At the MACE-MPA-0 (machine-learned potential) level, In incorporated on the Mg sublattice (In_{Mg}) in Mg2Sc3Hf (space group P4/mmm) (1 in every 8 substituted) shows a substitutional energy of -1.02 eV. According to r2SCAN, Cu incorporated on the vanadium sublattice (Cu_{V}) in palmierite-type Sr3V2O8 (1 in every 4 substituted) (remark: doubtful: the cell's symmetry or starting geometry may have kept it from a lower structure) has a substitutional energy of 11.52 eV. According to LDA, Al incorporated on the Si sublattice (Al_{Si}) in WMn2Si (space group P4/mmm) (1 in every 8 substituted) (remark: doubtful: it includes the strain energy of another functional's geometry) has a substitutional energy of 0.36 eV. At the r2SCAN level, Se incorporated on the Cu sublattice (Se_{Cu}) in chalcopyrite CuAlS2 (1 in every 8 substituted) shows a substitutional energy of 3.01 eV.